Computed values

We ran PET-OMat-S (machine-learned potential) on the (010) surface of Hf2N in Pnnm (5.4 Å film) and found that its surface energy is 2.01 J/m2.
When a (110)-oriented surface of ZrCu2Zn in Fm-3m (slab thickness = 6.5 Å) is calculated with WC (remark: doubtful: it includes the strain energy of another functional's geometry), the surface energy is 2.20 J/m2.
When a (010)-oriented surface of MnFe2Co8Ni in Cmm2 (slab thickness = 5.2 Å) is calculated with HSE06 hybrid DFT (remark: doubtful: it includes the strain energy of another functional's geometry), the surface energy is 1.47 J/m2.
We ran r2SCAN+D4 on the (010) surface of MgCdSSe in Cm (6.3 Å film) and found that its surface energy is 0.57 J/m2.
When a (11-20)-oriented surface of Cu2HfP2 in P-3m1 (slab thickness = 9.4 Å) is calculated with vdW-DF2 (remark: doubtful: it includes the strain energy of another functional's geometry), the surface energy is 0.96 J/m2.
We ran r2SCAN meta-GGA on a (100)-oriented surface of SrInP in P4/nmm (slab thickness = 4.3 Å) and found that its surface energy is 0.72 J/m2.
We ran HSE06 hybrid DFT on the (110) surface of Fe5Pt2Pd2Ni in P4mm (3.7 Å film) (remark: doubtful: it includes the strain energy of another functional's geometry) and found that its surface energy is 1.83 J/m2.
When a (10-10)-oriented surface of Ta2Fe3Co in P63/mmc (slab thickness = 4.1 Å) is calculated with EAM (force field), the surface energy is 2.51 J/m2.
When the (11-20) surface of Ca2NCl in P63/mmc (7.2 Å film) is calculated with HISS (remark: doubtful: it includes the strain energy of another functional's geometry), the surface energy is 0.98 J/m2.
We ran r2SCAN+SOC on a (100)-oriented surface of MgGaNO in Pca21 (slab thickness = 8.4 Å) (remark: doubtful: it includes the strain energy of another functional's geometry) and found that its surface energy is 1.66 J/m2.
When the (110) surface of Pd5Sn in C2/m (10.8 Å film) is calculated with HSE06 hybrid DFT (remark: doubtful: it includes the strain energy of another functional's geometry), the surface energy is 1.44 J/m2.
When a (110)-oriented surface of ordered Ga0.5Al0.5Bi in I-42d (slab thickness = 6.7 Å) is calculated with DFT (PBEsol), the surface energy is 0.45 J/m2.
We ran r2SCAN meta-GGA on a (001)-oriented surface of SrYCuSe3 in P21/m (slab thickness = 8.7 Å) and found that its surface energy is 0.42 J/m2.
When a (010)-oriented surface of ordered In0.4Ga0.6P0.4Sb0.6 in Cm (slab thickness = 4.2 Å) is calculated with HSE06 hybrid DFT, the surface energy is 0.40 J/m2.
We ran HSE06 hybrid DFT on a (010)-oriented surface of AgIn2Te3I in Cm (slab thickness = 6.7 Å) (remark: doubtful: it includes the strain energy of another functional's geometry) and found that its surface energy is 0.34 J/m2.
When the (0001) surface of NbGe2 in P6422 (13.5 Å film) is calculated with DFT (PBEsol), the surface energy is 2.01 J/m2.
We ran r2SCAN meta-GGA on a (110)-oriented surface of Ti3FeN in Cmcm (slab thickness = 11.4 Å) and found that its surface energy is 2.48 J/m2.
We ran PET-OMat-S (machine-learned potential) on a (10-10)-oriented surface of HfNiGe in P63mc (slab thickness = 10.6 Å) and found that its surface energy is 2.04 J/m2.
We ran WC on the (010) surface of CoPdAu2Sn4 in C2/m (4.1 Å film) (remark: doubtful: it includes the strain energy of another functional's geometry) and found that its surface energy is 1.03 J/m2.
When the (101) surface of CaPd2Au4 in I4/mmm (4.2 Å film) is calculated with r2SCAN meta-GGA, the surface energy is 1.23 J/m2.
We ran vdW-DF on a (100)-oriented surface of YNiZn3 in P21/m (slab thickness = 12.1 Å) (remark: doubtful: it includes the strain energy of another functional's geometry) and found that its surface energy is 1.27 J/m2.
We ran r2SCAN+rVV10 on a (10-10)-oriented surface of Ca3RhGa3Ge2 in P-62m (slab thickness = 17.8 Å) and found that its surface energy is 1.14 J/m2.
When the (001) surface of SrAgBi in P4/nmm (7.5 Å film) is calculated with r2SCAN meta-GGA, the surface energy is 0.35 J/m2.
We ran r2SCAN+D3(BJ)+SOC on a (10-10)-oriented surface of Ti3Pd3Ge2Si in P-62m (slab thickness = 22.6 Å) (remark: doubtful: it includes the strain energy of another functional's geometry) and found that its surface energy is 2.53 J/m2.